Calculated properties

## wurtzite GaN (P63mc), As on N's site next to Li on Ga's site, charge -1, spin 1/2, about C3v symmetry, nucleus: Ga with 3 N at 1.93 to 1.95 Å and 1 As at 2.30 Å, 2.3 Å from the atom with the most spin, mean of 3 alike
HSE06 results
remark: the isotropic part lacks core polarization
isotropic hf interaction constant a of ⁶⁹Ga: -5.92 MHz
b(⁶⁹Ga) (axial hf term, A∥ = a + 2b): 7.24 MHz